According to PBEsol, Si: the Si(001) surface with 3 Cl added and 2 Si removed, structure 179292 has an energy relative to the starting structure of 0.30 eV.